First-principles data

According to ωB97M-V//ωB97X-D3(BJ), the reactant complex of the gas-phase addition Nb((CH3)3CN)(N(CH3)2)3 + N2H4 → Nb((CH3)3CNH)(N(CH3)2)3(NH2NH) (multiplicity = 1) (remark: not checked against measurements) has a ΔH(298 K) relative to separated reactants of -37.2 kJ/mol.
According to ωB97M-V//ωB97X-D3(BJ), the reactant complex of the gas-phase ligand exchange NbCp(CO)4 + AlCl3 → NbCl(CO)4 + AlCpCl2 (multiplicity = 1) (remark: not checked against measurements) has a ΔH(298 K) relative to separated reactants of -75.5 kJ/mol.
At the r2SCAN-D4//ωB97X-D3(BJ) level, the reactant complex of the gas-phase protolysis Pt(CH3O)(CH3)2Cp + CH3OH → Pt(CH3O)2(CH3)Cp + CH4 (multiplicity = 1) (remark: not checked against measurements) shows a ΔH(298 K) relative to separated reactants of -43.7 kJ/mol.
According to PBE0-D3(BJ)//ωB97X-D3(BJ), the reactant complex of the gas-phase ligand exchange SiF2(CH3)2 + Al(CH3)3 → SiF(CH3)3 + Al(CH3)2F (singlet) (remark: not checked against measurements) has a ΔH(298 K) relative to separated reactants of -38.9 kJ/mol.
At the PW6B95-D3(BJ)//ωB97X-D3(BJ) level, the product complex of the gas-phase ligand exchange Rh(hfac)(CO)2 + SiH(CH3)3 → RhH(CO)2 + Si(CH3)3(OC(CF3)(CHC(CF3)(O))) (singlet; hfac: hexafluoroacetylacetonate) (remark: not checked against measurements) shows a ΔH(298 K) relative to separated reactants of 22.3 kJ/mol.
According to PBE0-D3(BJ)//ωB97X-D3(BJ), the HfI₄···(CH₃)₂NNH₂ reactant complex on the gas-phase protonolysis pathway to Hf(CH₃N(CH₃)NH)I3 + HI (singlet) (remark: not checked against measurements) has a ΔH(298 K) relative to separated reactants of -100.6 kJ/mol.
According to r2SCAN-D4//ωB97X-D3(BJ), the product complex of the vapor-phase ligand redistribution RuHCl$_3$ + BH$_3$ → RuH$_2$Cl$_2$ + BH$_2$Cl (multiplicity = 1) (remark: not checked against measurements; a ground state's spin is unsure) has a ΔH(298 K) relative to separated reactants of -140.5 kJ/mol.
At the r2SCAN-D4//ωB97X-D3(BJ) level, the reactant complex of the gas-phase abstraction RuCl4 + CH3 → RuCl3 + CH3Cl (doublet) (remark: not checked against measurements; a ground state's spin is unsure) shows a ΔH(298 K) relative to separated reactants of -113.4 kJ/mol.
According to PBE0-D3(BJ)//ωB97X-D3(BJ), the pre-reactive complex for gas-phase ligand exchange between HfH$_2$I$_2$ and SiH$_4$ to form HfH$_3$I and SiH$_3$I (multiplicity = 1) (remark: not checked against measurements) has a ΔH(298 K) relative to separated reactants of -44.4 kJ/mol.
At the PBE0-D3(BJ)//ωB97X-D3(BJ) level, the pre-reactive complex for gas-phase ligand exchange between Ga(C$_2$H$_5$)$_3$ and SiH$_3$N(CH$_3$)$_2$ to give Ga(N(CH$_3$)$_2$)(C$_2$H$_5$)$_2$ and SiH$_3$CH$_2$CH$_3$ (multiplicity = 1) (remark: not checked against measurements) shows a ΔH(298 K) relative to separated reactants of -62.2 kJ/mol.
At the PBE0-D3(BJ)//ωB97X-D3(BJ) level, the product complex of the gas-phase reaction Zr(N(CH3)2)4 + C6H5OH → Zr(OC6H5)(N(CH3)2)3 + HN(CH3)2 (singlet; second reactant: a molecular model of a phenolic hydroxyl; surface modeled: an oxidised carbon mask, or a resist) (remark: not checked against measurements) shows a ΔH(298 K) relative to separated reactants of -145.2 kJ/mol.
At the PBE0-D3(BJ)//ωB97X-D3(BJ) level, the product complex of the gas-phase protolysis Co(Me-amd)2 + HI → Co(Me-amd)I + HMe-amd (quartet; HMe-amd: N,N'-dimethylacetamidine, Me-amd: N,N'-dimethylacetamidinate) (remark: not checked against measurements) shows a ΔH(298 K) relative to separated reactants of -182.0 kJ/mol.
At the ωB97M-V//ωB97X-D3(BJ) level, the product complex of the gas-phase protolysis Ru(dmpd)2 + HI → Ru(dmpd)I + Hdmpd (singlet; Hdmpd: 2,4-dimethyl-1,3-pentadiene, dmpd: 2,4-dimethylpentadienyl) (remark: not checked against measurements) shows a ΔH(298 K) relative to separated reactants of -96.9 kJ/mol.
At the r2SCAN-D4//ωB97X-D3(BJ) level, the WOF$_3$···SiH$_3$F product complex formed by gas-phase abstraction from WOF$_4$ by SiH$_3$ (doublet spin state) (remark: not checked against measurements; strong spin-orbit coupling is left out) shows a ΔH(298 K) relative to separated reactants of -99.2 kJ/mol.
At the ωB97M-V//ωB97X-D3(BJ) level, the product complex of the gas-phase ligand exchange AlH(CH3)2 + Al(N(CH3)2)3 → AlH(N(CH3)2)(CH3) + Al(N(CH3)2)2(CH3) (singlet) (remark: not checked against measurements) shows a ΔH(298 K) relative to separated reactants of -246.6 kJ/mol.
At the PBE0-D3(BJ)//ωB97X-D3(BJ) level, the pre-reactive complex for gas-phase ligand exchange between WH$_3$Cl$_2$ and BH$_3$ to form WH$_4$Cl and BH$_2$Cl (doublet spin state) (remark: not checked against measurements; a structure keeps a stray imaginary mode; strong spin-orbit coupling is left out) shows a ΔH(298 K) relative to separated reactants of -164.7 kJ/mol.
At the r2SCAN-D4//ωB97X-D3(BJ) level, an intermediate of the gas-phase insertion TiI4 + GeH2 → Ti(GeH2I)I3 (singlet, with both the old and the new bonds) (remark: not checked against measurements) shows a ΔH(298 K) relative to separated reactants of -121.1 kJ/mol.
According to PW6B95-D3(BJ)//ωB97X-D3(BJ), the reactant complex (RC) for the addition reaction RuOF$_4$ + N$_2$H$_4$ → Ru(NH$_2$NH)(OH)F$_4$ in the gas phase (multiplicity = 1) (remark: not checked against measurements) has a ΔH(298 K) relative to separated reactants of -112.9 kJ/mol.
According to PBE0-D3(BJ)//ωB97X-D3(BJ), the product complex of the gas-phase ligand exchange Ni(CH2CHCH2)Cp + GeH4 → NiHCp + GeH3CH2CHCH2 (multiplicity = 1) (remark: not checked against measurements) has a ΔH(298 K) relative to separated reactants of -4.5 kJ/mol.
According to PW6B95-D3(BJ)//ωB97X-D3(BJ), the reactant complex of the gas-phase protolysis Cu(dmap)2 + HN(CH3)2 → Cu(N(CH3)2)(dmap) + Hdmap (doublet; Hdmap: 1-dimethylamino-2-propanol, dmap: 1-dimethylamino-2-propoxide) (remark: not checked against measurements) has a ΔH(298 K) relative to separated reactants of -31.3 kJ/mol.
At the PW6B95-D3(BJ)//ωB97X-D3(BJ) level, the pre-reactive complex of the abstraction Al(CH$_3$)$_3$ + CF$_3$ → Al(CH$_2$)(CH$_3$)$_2$ + CHF$_3$ in the gas phase (doublet spin state) (remark: not checked against measurements) shows a ΔH(298 K) relative to separated reactants of -13.3 kJ/mol.
At the PBE0-D3(BJ)//ωB97X-D3(BJ) level, the product complex of the gas-phase abstraction RhH(CO)4 + O → Rh(CO)4 + OH (triplet) (remark: not checked against measurements) shows a ΔH(298 K) relative to separated reactants of -219.3 kJ/mol.
According to PBE0-D3(BJ)//ωB97X-D3(BJ), the reactant complex (RC) of the protolysis InF$_3$(g) + PH$_3$(g) → In(PH$_2$)F$_2$(g) + HF(g) (multiplicity = 1) (remark: not checked against measurements) has a ΔH(298 K) relative to separated reactants of -86.5 kJ/mol.
According to PBE0-D3(BJ)//ωB97X-D3(BJ), an intermediate in the gas-phase exchange of ligands between RhF$_6$ and SiCl$_4$ to give RhClF$_5$ and SiCl$_3$F (multiplicity 4, sole reacting bonds old Rh-F and new Si-F) (remark: not checked against measurements) has a ΔH(298 K) relative to separated reactants of -53.0 kJ/mol.
According to ωB97M-V//ωB97X-D3(BJ), the reactant complex of the gas-phase protolysis Ga(C2H5)2(NH2) + NH3 → Ga(C2H5)(NH2)2 + C2H6 (singlet) (remark: not checked against measurements) has a ΔH(298 K) relative to separated reactants of -58.1 kJ/mol.
At the PW6B95-D3(BJ)//ωB97X-D3(BJ) level, an intermediate of the gas-phase ligand exchange Ti(CH3)2Cp2 + AlH3 → TiH(CH3)2Cp + AlH2Cp (total spin 0, having both the existing and the new bonds) (remark: not checked against measurements) shows a ΔH(298 K) relative to separated reactants of -7.2 kJ/mol.
According to PW6B95-D3(BJ)//ωB97X-D3(BJ), the product complex of the gas-phase protolysis Nb((CH3)3CN)(N(CH3)2)3 + (CH3)2NNH2 → Nb(CH3N(CH3)NH)((CH3)3CN)(N(CH3)2)2 + HN(CH3)2 (singlet) (remark: not checked against measurements) has a ΔH(298 K) relative to separated reactants of -55.5 kJ/mol.
According to ωB97M-V//ωB97X-D3(BJ), the reactant complex of the gas-phase reaction HfCp2Cl2 + Si(NH2)4 → Hf(NHSi(NH2)3)Cp2Cl + HCl (singlet; second reactant: a molecular model of an amino group; surface modeled: silicon nitride) (remark: not checked against measurements) has a ΔH(298 K) relative to separated reactants of -31.9 kJ/mol.
According to ωB97M-V//ωB97X-D3(BJ), the product complex of the gas-phase protolysis Al(CH3CH(CH3)O)(CH3)2 + CH3C(O)OH → Al(CH3C(O)O)(CH3)2 + CH3CH(CH3)OH (multiplicity = 1) (remark: not checked against measurements) has a ΔH(298 K) relative to separated reactants of -155.1 kJ/mol.
According to PBE0-D3(BJ)//ωB97X-D3(BJ), the product complex of the gas-phase protolysis Ru(Me-amd)2(CO)2 + CH3CH(CH3)OH → Ru(CH3CH(CH3)O)(Me-amd)(CO)2 + HMe-amd (singlet; HMe-amd: N,N'-dimethylacetamidine, Me-amd: N,N'-dimethylacetamidinate) (remark: not checked against measurements) has a ΔH(298 K) relative to separated reactants of -50.7 kJ/mol.
At the r2SCAN-D4//ωB97X-D3(BJ) level, the entrance-channel complex of the gas-phase Pt(CH$_3$)$_2$(CO) + HBr → PtH(CH$_3$)$_2$Br(CO) oxidative addition (multiplicity = 1) (remark: not checked against measurements) shows a ΔH(298 K) relative to separated reactants of -46.1 kJ/mol.
At the ωB97M-V//ωB97X-D3(BJ) level, the post-reaction complex of the gas-phase ligand exchange VCl$_4$ + Al(N(CH$_3$)$_2$)3 → V(N(CH$_3$)$_2$)Cl$_3$ + Al(N(CH$_3$)$_2$)2Cl (doublet spin state) (remark: not checked against measurements) shows a ΔH(298 K) relative to separated reactants of -254.9 kJ/mol.